{"formula": "Ga5AlAs6", "sg": "P3m1, trigonal", "case": "-1.2% (0001) biaxial strain", "xc": "DFT-PBEsol", "V/N [Å³/atom]": 22}
{"formula": "Co2NiPt", "sg": "I4/mmm", "xc": "EAM (force field)", "V/N [Å³/atom]": 12}
{"formula": "ZrCuPb", "sg": "P63/mmc, hexagonal", "xc": "PET-OMAD-S (machine-learned potential)", "V/N [Å³/atom]": 19}
{"formula": "ordered Ge0.25Sn0.75O2", "sg": "Pmmm, orthorhombic", "xc": "DFT-PBEsol", "V/N [Å³/atom]": 12}